DFT results

| formula | case | method | CBM depth below vacuum [eV] |
|---|---|---|---|
| CuAlTe2 | sheet, +6% uniaxial strain in its plane, at right angles to a shortest lattice vector, other dimensions held | optB88-vdW | 4.22 |